| Crystal | Symmetry | Case | Theory | Remark | Result |
|---|---|---|---|---|---|
| H⁺-releasing reaction of aqueous [Ce(C₃H₂O₄)₂(H₂O)₄]⁻ to [Ce(C₃H₂O₄)₂(OH)(H₂O)₂]²⁻ + H₂O + H⁺ | - | ligand, in any protonation state: malonate | LC-ωPBE-D3(BJ)/SMD//B3LYP-D4 with no outer waters and a literature proton hydration energy | the same calculation in ωB97M-V/SMD missed its lab check; the method's mean absolute error on like measurements is 4.1 log units | dissociation constant (pKa, 25 °C) 14.2 |
| Ga3AlP4 | P-43m | Mo on Al's site, an ordered alloy | r2SCAN with HSE06 band edges | such peaks were too low in GaN | Eem (radiative e⁻ capture, initial charge +1) 1.08 eV |